Simulation summary

[DFT-PBE] ordered In₀.₇₅Al₀.₁₂₅Ga₀.₁₂₅As₀.₅Sb₀.₅ (Pm): calculated band-gap energy = 0.00 eV
[DFT-PBEsol] ζ-Fe2N-type W₂C, neutral C interstitial, supercell size: 24 atoms: largest displacement magnitude among host-lattice atoms = 0.148 Å
[PBE+U] anatase (TiO₂), vanadium atom occupying a Ti lattice site, 10% V doping, +0.75% biaxial strain in the (001) plane: net spin magnetisation per cell = 1 Bohr magnetons, largest on-site spin moment = 0.925 Bohr magnetons
[PBE+D3(BJ)] MgSnO₃ (R32) (remark: doubtful: it includes the strain energy of another functional's geometry): E_form = -2.01 eV per atom
[DFT (LDA)] delta-NbNi₃, (100) face, 8.5 Å thin film: calculated band-gap energy = 0.00 eV
[PET-OMat-S (machine-learned potential)] MnVO4 (Cmmm), (100) surface, 6.3 Å film: surface energy σ = 0.62 J m-2
[DFT-PBEsol] ordered In₀.₄Ga₀.₄Al₀.₂P (Cm): E_form = -0.34 eV per atom
[DFT-PBE] hcp Al (P63/mmc), (11-20) surface, 10.0 Å film: workfunction = 4.07 eV; vs lab value: Al (Fm-3m): work function 4.1 eV (typical value)
[HSE06@PBE] KO₄Cl, (001) slab, thickness ~7 Å, S replacing the outermost O atoms: calculated direct band gap = 3.590 eV
[PBE0] InGa₂PAs₂ (P3m1), (11-20) face, 6.2 Å thin film: ionization potential (IP) = 5.84 eV
[MACE-MPA-0+D3(BJ) (machine-learned potential)] Sc6TaNbO14 (C2): largest normal-mode wavenumber at the simulation cell's Brillouin-zone center = 915.0 cm-1
[HSE06@PBE] In2GaAlN4 (P3m1), (11-20) surface, 8.4 Å film: calculated band-gap energy = 1.75 eV
[DFT-PBEsol] marcasite-type CrSb₂, (001) face, 4.7 Å thin film (remark: not the ground state): mean NN distance = 2.623 Å, slab thickness between the outermost nuclei = 2.962 Å, minimum interatomic distance = 2.610 Å
[PET-OMat-S (machine-learned potential)] WGeSi (Cmcm): bulk elastic modulus = 188 GPa
[DFT-PBEsol] TiIrO₄ (Cmmm): N(E) within ~0.2 eV of E_F = 0.371 states/eV per atom, shear modulus (VRH average) = 97.74 GPa, Young's modulus E in the Hill approximation = 260.7 GPa
[DFT-r2SCAN] lonsdaleite (C), (0001) face, slab thickness 10.4 Å, H-passivated: EA = 0.41 eV